When a complex of Ga on the As site and Zn incorporated on the Ga sublattice in zinc-blende gallium monoarsenide (charge-state-specific ground-state geometry) is calculated with DD-r2SCAN (remark: the spin is unsure), the relaxation volume (charge +1, Fermi level at the valence band top) is 8.4 Å³, the relaxation volume (charge +1, Fermi level at the conduction band bottom) is 26.6 Å³, the slope of the formation energy with tensile biaxial strain in the (001) plane (charge +1, Fermi level at the valence band top) is -45 meV/%, the slope of the formation energy with tensile strain under uniaxial stress along [110] (charge +1, Fermi level at the valence band top, minimum over orientations) is -39 meV/% and the slope of the formation energy with tensile strain under uniaxial stress along [110] (charge +1, Fermi level at the valence band top, maximum over orientations) is -5 meV/%. We ran DFT (r2SCAN) on a free-standing 0.77 nm diameter [100] nanowire of Pt2Si (I4/mmm) (12 atoms per repeat, as Pt8Si4) (remark: this method missed its lab check on elements' work functions) and found that its work function is 4.73 eV. When GaAlAs2 (P-4m2) with C on 3.12% of the Al sites (3.4×10²⁰ cm⁻³) (ordered alloy, periodic array of neutral dopants, at the undoped r2SCAN lattice, no spin-orbit coupling) is calculated with TASK on r2SCAN geometries (remark: not checked against measurements), the shift of the valence band edge on doping (aligned at the host's cores) is 0.013 eV, the spectral weight kept by the valence band edge is 99 %, the share of the valence band edge on C is 0.3 %, the spin splitting of the valence band edge (minority minus majority) is 0.008 eV, the shift of the conduction band edge on doping (aligned at the host's cores) is -0.042 eV and the spectral weight kept by the conduction band edge is 91 %. We ran r2SCAN + a Boltzmann size-effect model on WNi4 (I4/m) ((110) top surface, current along [001], single crystal with fully diffuse surfaces) (remark: not checked against measurements; its bulk resistivity comes from a calculation that missed its lab check) and found that its thin-film resistivity at 295 K (5 nm thick) is 25.9 μΩ cm, its thin-film resistivity at 295 K (10 nm thick) is 21.9 μΩ cm and its thin-film resistivity at 295 K (20 nm thick) is 20.0 μΩ cm. When an O atom (neighbours Ga at 1.94 Å (which has 4 O), Ga at 1.94 Å (4 O), Zn at 2.06 Å (4 O), In at 2.25 Å (5 O); 3.15 Å from the defect) at an O vacancy holding two H (charge 0; as two H on metals; the missing O was bonded to 2 In and 2 Zn; nearest metals In at 2.0 Å, Zn at 2.1 Å, Zn at 2.2 Å, In at 2.9 Å and Ga at 3.1 Å) in a-InGaZnO (In:Ga:Zn = 1:1:4) is calculated with LAK ΔSCF on r2SCAN geometries (remark: not checked against measurements; a learned potential made the glass), the core-level O 1s binding-energy shift (relative to its element's mean in the defect-free film) is 0.62 eV. When the reaction Hf-O + HBr → Hf-Br + H-O of one molecule with one Hf-O bond in non-crystalline HfSiO4 (attack at the Hf of one HfO6 unit, on a typical 2.11 Å bond whose leaving O is linked to 1 Si and 2 Hf at 92° and 135° to it) is calculated with r2SCAN+rVV10 (remark: a learned potential made the glass; other bonds change too; the attacked bond doesn't fully break), the zero-point correction to the reaction energy (from the free gas and the empty glass) is 0.16 eV. We ran harmonic transition-state theory on optB88-vdW//rev-vdW-DF2 on the reaction Ni(EtCp)2* → Ni(EtCp)* + (EtCp)* on Ni/Si-terminated NiSi(111) precovered with 5.2 Cl per nm² (1.54 nm² of surface per periodic cell) (remark: the same calculation in rev-vdW-DF2 missed its lab check on clean surfaces' barriers; the layer rearranges into a higher form than its reference, and a lower one may exist; the search may have missed a lower arrangement of the layer; a lower path may have been missed; DFT didn't follow the whole path; the saddle is mainly another motion than the bond's breaking; may be too fast, as any rise to the separated fragments isn't counted) and found that its log10 of the forward rate constant in s⁻¹ (200 °C) is 0.7, its log10 of the forward rate constant in s⁻¹ (300 °C) is 2.7 and its log10 of the forward rate constant in s⁻¹ (400 °C) is 4.1. When the gas-phase dissociative electron attachment e⁻ + GeH3(NEt2) → GeH3 + NEt2⁻ is calculated with CCSD(T)//ωB97X-D3(BJ) (remark: not checked against measurements), the thermochemical threshold energy at 0 K is 2.30 eV. We ran LC-ωPBE-D3(BJ)/SMD//B3LYP-D4 on the aqueous cleavage of the Si-N bond of SiF3-N(SiH3)2 (a cluster model of silicon nitride) by HF (no further explicit waters, etchant at 1 mol/L, associative path) (remark: this method missed its lab check) and found that its Gibbs energy of the reactant complex relative to the separated reactants (25 °C) is 25.4 kJ/mol, its Gibbs energy of the first transition state relative to the separated reactants (Si-F forms and H transfer, 25 °C) is 94.1 kJ/mol, its Gibbs energy of the intermediate relative to the separated reactants (adduct, 25 °C) is -22.7 kJ/mol, its Gibbs energy of the second transition state relative to the separated reactants (Si-N breaks, 25 °C) is -7.8 kJ/mol and its Gibbs energy of the product complex relative to the separated reactants (25 °C) is -12.0 kJ/mol. When an As vacancy near the heterointerface of In0.5Ga0.5P grown pseudomorphically on GaAs(001) (2.1 Å into the GaAs from interface 1, site bonded to 4 Ga) is calculated with hybrid DFT (HSE06) (remark: one site in one model; one charge is only metastable; this method missed its lab check), the transition level above valence band of GaAs (+3/+1) is -0.09 eV, the transition level below conduction band of GaAs (+3/+1) is 1.33 eV, the transition level above valence band of In0.5Ga0.5P (+3/+1) is 0.27 eV, the transition level below conduction band of In0.5Ga0.5P (+3/+1) is 1.49 eV, the transition level above valence band of GaAs (+2/+1) is -0.24 eV and the transition level below conduction band of GaAs (+2/+1) is 1.49 eV. When the recoil ejection of HfCl from the surface of monoclinic HfO2(-111) after chlorination, with terminal and bridging Cl densities of 2.3 and 6.9 per nm² (outward normal kick, whole HfCl moiety with shared ligands, anchored by 4 Hf-O, 2 Hf-Cl and 2 Cl-Hf bonds, Hf 2.16 Å below the highest atom, 1.31 nm² cell, 0 K) is calculated with r2SCAN molecular dynamics (remark: not checked against measurements), the outward kinetic energy left to the HfCl2O once it has escaped (estimated after a recoil of 24.13 eV) is 2.04 eV, the outward kinetic energy left to the HfCl2O once it has escaped (estimated after a recoil of 25.46 eV) is 2.26 eV and the outward kinetic energy left to the HfCl2O once it has escaped (estimated after a recoil of 26.86 eV) is 0.97 eV. When Al(CH3)Cl(ads) → Al(CH3)(ads) + Cl(ads) on the Ni(111) surface is calculated with optB88-vdW//rev-vdW-DF2 (remark: the same calculation in rev-vdW-DF2 missed its lab check; the saddle is mainly another motion than the bond's breaking), the activation barrier from the adsorbed reactant is 0.10 eV.